Computed values

crystal & symmetry & method & result \\
\hline
CaIrY$_3$ & P2$_1$/m & r2SCAN & maximum ρλ over the transport axes 47.6 ×10⁻¹⁶ Ω m²; current spin polarization 14 % \\
As$_4$HfLa$_2$Rh$_3$ & P$\bar{4}$m2 & r2SCAN & maximum ρλ over the transport axes 222 ×10⁻¹⁶ Ω m² \\
Ti4CoNi & P4/mcc & r2SCAN & maximum ρλ over the transport axes 27.0 ×10⁻¹⁶ Ω m² \\
Mg5Ag4 & P63/mcm & r2SCAN & maximum ρλ over the transport axes 17.7 ×10⁻¹⁶ Ω m² \\
PdGa6 & Cmcm & r2SCAN & maximum ρλ over the transport axes 18.0 ×10⁻¹⁶ Ω m² \\
B$_2$Ti$_2$V & Immm & r2SCAN & maximum ρλ over the transport axes 22.9 ×10⁻¹⁶ Ω m² \\
InMnRh$_2$ & P4/mmm & r2SCAN & maximum ρλ over the transport axes 15.9 ×10⁻¹⁶ Ω m²; current spin polarization -9 % \\
Fe$_2$In$_3$Zr$_3$ & P$\bar{6}$2m & r2SCAN & maximum ρλ over the transport axes 42.5 ×10⁻¹⁶ Ω m²; current spin polarization 42 % \\
BaIn$_3$ & P6$_3$/mmc & r2SCAN & maximum ρλ over the transport axes 30.0 ×10⁻¹⁶ Ω m² \\
Y4PdPt2 & R-3m & r2SCAN & maximum ρλ over the transport axes 15.9 ×10⁻¹⁶ Ω m² \\
BPPd$_6$Sr$_2$ & R$\bar{3}$m & r2SCAN & maximum ρλ over the transport axes 26.1 ×10⁻¹⁶ Ω m² \\
AuGe$_2$PtSc$_2$ & P3m1 & r2SCAN & maximum ρλ over the transport axes 26.2 ×10⁻¹⁶ Ω m² \\
Ga$_3$Ir$_4$La$_2$Zr & P$\bar{4}$m2 & r2SCAN & maximum ρλ over the transport axes 36.6 ×10⁻¹⁶ Ω m² \\
As$_3$C$_3$Ti$_4$Zr$_2$ & C2/c & r2SCAN & maximum ρλ over the transport axes 14.5 ×10⁻¹⁶ Ω m² \\
Ba2Zn4InGa3 & P-4m2 & r2SCAN & maximum ρλ over the transport axes 20.0 ×10⁻¹⁶ Ω m² \\
IrTa$_8$Ti$_2$ & C2/m & r2SCAN & maximum ρλ over the transport axes 11.7 ×10⁻¹⁶ Ω m² \\
Ba$_2$IrSi & P$\bar{3}$m1 & r2SCAN & maximum ρλ over the transport axes 69.3 ×10⁻¹⁶ Ω m² \\
Cu$_6$MgSi$_2$ & P4/mmm & r2SCAN & maximum ρλ over the transport axes 15.3 ×10⁻¹⁶ Ω m² \\
Co$_2$CuGe & I4/mmm & r2SCAN & maximum ρλ over the transport axes 19.2 ×10⁻¹⁶ Ω m² \\
BaPd$_2$Sr$_2$ & P4/mbm & r2SCAN & maximum ρλ over the transport axes 73.7 ×10⁻¹⁶ Ω m² \\
La6Os2PtBr3 & C2/m & r²SCAN+rVV10 & maximum ρλ over the transport axes 262 ×10⁻¹⁶ Ω m² \\
Al$_4$NiRh$_3$ & P4/mmm & r2SCAN & maximum ρλ over the transport axes 17.5 ×10⁻¹⁶ Ω m² \\
As$_4$Ca$_2$Rh$_3$Zn & P$\bar{4}$m2 & r2SCAN & maximum ρλ over the transport axes 37.0 ×10⁻¹⁶ Ω m² \\
Ga$_2$MgPt$_4$Zn & R$\bar{3}$m & r2SCAN & maximum ρλ over the transport axes 11.5 ×10⁻¹⁶ Ω m² \\
FeRh$_6$Ru & P4/mmm & r2SCAN & maximum ρλ over the transport axes 8.81 ×10⁻¹⁶ Ω m² \\
La2IrAgGa & P21/m & r2SCAN & maximum ρλ over the transport axes 29.0 ×10⁻¹⁶ Ω m² \\
Al$_{15}$Au$_3$Cu$_2$La$_5$ & I4mm & r2SCAN & maximum ρλ over the transport axes 32.1 ×10⁻¹⁶ Ω m² \\
GeHf$_2$Sb & R3m & r2SCAN & maximum ρλ over the transport axes 42.1 ×10⁻¹⁶ Ω m² \\
CaSn2As2 & R-3m & r²SCAN+rVV10 & maximum ρλ over the transport axes 274 ×10⁻¹⁶ Ω m² \\
WMnCo2 & P4/mmm & r2SCAN & maximum ρλ over the transport axes 13.1 ×10⁻¹⁶ Ω m²; current spin polarization 43 % \\
Al$_5$La$_2$Pt$_3$ & Cmc2$_1$ & r2SCAN & maximum ρλ over the transport axes 65.8 ×10⁻¹⁶ Ω m² \\
Al$_5$AuRh$_4$ & P4/mmm & r2SCAN & maximum ρλ over the transport axes 16.5 ×10⁻¹⁶ Ω m² \\